Calculated properties

* NH4In(C2O4)2·2H2O (No. 180): hybrid DFT (HSE06) calculated electronic band gap 5.34 eV
* CuTmPr2S5 (No. 36): hybrid DFT (HSE06) (remark: 4f levels left out) calculated electronic band gap 0.95 eV
* UKCs2S4 (No. 10): hybrid DFT (HSE06) calculated electronic band gap 2.24 eV
* CaLa2Cu2Zn2Si4 (Immm): DFT (r2SCAN) calculated electronic band gap 0.00 eV